First-principles data

Q: What does HSE06 on r²SCAN geometries give for an O atom (bonded to 2 Ga and 1 Zn; 3.60 Å from the defect) at interstitial H (charge -1; as H on metal; nearest metals In at 1.7 Å, Ga at 2.7 Å, Zn at 3.0 Å, Zn at 3.3 Å and Ga at 3.5 Å) in reduced-density amorphous InGaZnO4 (ρ = 5.24 g cm⁻³) (remark: such values missed their lab check; a learned potential made the glass; usually not the lowest form at this charge)?
A: The ¹⁷O quadrupolar coupling constant C_Q is 6.79 MHz.